First-principles data

r2SCAN+rVV10 predicts that a (001)-oriented surface of Ni4Co (I4/m) (5.2-Å-thick slab) has a work function of 4.92 eV.
PBEsol gives a (100)-oriented surface of IrY3 (Pnma) (10.7-Å-thick slab) a work function of 3.20 eV.
rev-vdW-DF2 predicts that a (010)-oriented surface of NbTa11 (Cmmm) (13.9-Å-thick slab) has a work function of 5.08 eV.
HISS gives a (101)-oriented surface of Al2CuSc3 (P4/mmm) (6.1-Å-thick slab) a work function of 3.92 eV.
MS-PBEl predicts that a (001)-oriented surface of Si3C (Cmcm) (5.0-Å-thick slab) has a work function of 4.73 eV.
r2SCAN+SOC predicts that a (100)-oriented surface of Pt2RhB (Pmmn) (5.6-Å-thick slab) (remark: doubtful: the cells may differ in a second way, such as a distortion that only some of them made, so their differences needn't come from the stated change) has a work function of 5.26 eV.
r2SCAN+D3(BJ)-ATM+SOC gives the (100) surface of BaAu4As2 (C2/m) (8.0 Å film) a work function of 4.50 eV.
EV93 gives a (110)-oriented surface of Sc4O (Cmce) (5.6-Å-thick slab) a work function of 2.68 eV.
r2SCAN predicts that a (010)-oriented surface of SnCuAgTe3 (P21/m) (8.6-Å-thick slab) has a work function of 4.95 eV.
r2SCAN gives a (110)-oriented surface of AgTeSe4 (P2/c) (4.0-Å-thick slab) a work function of 5.04 eV.
r2SCAN gives the (110) surface of VNi2Al3 (P4/mmm) (7.8 Å film) a work function of 4.65 eV.
HSE06 predicts that a (110)-oriented surface of CV2 (Pbcn) (3.5-Å-thick slab) has a work function of 3.45 eV.
HSE06 gives a (100)-oriented surface of Cr2Sc2CSi2 (C2/m) (4.2-Å-thick slab) (remark: doubtful) a work function of 3.74 eV.
optB86b-vdW predicts that a (110)-oriented film of Co2NbMg (approximately 9 Å thick) has a work function of 4.41 eV.
r2SCAN predicts that the (10-10) surface of Zr6GaBi2 (P-62m) (13.3 Å film) has a work function of 3.58 eV.
HSE06 predicts that the (11-20) surface of AgMnSe2 (P-3m1) (5.6 Å film) has a work function of 5.55 eV.
PBEsol gives a (110)-oriented surface of AlAgAu2 (P4/mmm) (6.6-Å-thick slab) a work function of 4.65 eV.
HSE06 gives the (110) surface of Y5Pd4In (P4/mmm) (9.9 Å film) a work function of 3.18 eV.
LDA predicts that a (010)-oriented surface of IrRuO4 (Cmmm) (9.5-Å-thick slab) has a work function of 6.06 eV.
HSE12s predicts that a (001)-oriented film of AuPd8Fe2 (≈12-Å-thick layer with the outermost Pd substituted by Ni, indices in the ordered crystal's lattice basis) has a work function of 4.07 eV.
PBEsol gives a (11-20)-oriented surface of Al6Cu3Rh (P3m1) (6.2-Å-thick slab) a work function of 4.67 eV.
PBEsol predicts that a (101)-oriented surface of TiHf2Ge2 (P4/mbm) (9.8-Å-thick slab) has a work function of 3.86 eV.
PBEsol predicts that the (100) surface of Ta4Co5 (I4/mmm) (16.0 Å film) has a work function of 4.12 eV.
LDA gives a (100)-oriented surface of Al4Ga2La (Cmmm) (10.6-Å-thick slab) a work function of 4.09 eV.
BEEF-vdW predicts that a (10-10)-oriented surface of AlNiYb (P-62m) (11.4-Å-thick slab) has a work function of 3.02 eV.
BLYP gives the (100) surface of TiPd2Au4 (C2/m) (4.5 Å film) a work function of 4.63 eV.
r2SCAN predicts that the (10-11) surface of IrPt (R-3m) (9.5 Å film) has a work function of 5.53 eV.
r2SCAN+rVV10 gives a (110)-oriented surface of Ni4CoFe (Pmm2) (4.0-Å-thick slab) a work function of 5.01 eV.
LDA gives a (100)-oriented surface of Co5V (Cmmm) (8.7-Å-thick slab) (remark: doubtful) a work function of 4.99 eV.
LDA predicts that a 2D slab of VSCl (C2/m) (1 layer thick) (remark: doubtful) has a work function of 5.40 eV.
HSEsol gives a (110)-oriented surface of NiLaCa2 (P4mm) (10.0-Å-thick slab) a work function of 2.85 eV.
HSE06 predicts that a (10-11)-oriented surface of Al6CuLa2Si4 (R-3m) (7.2-Å-thick slab) has a work function of 3.51 eV.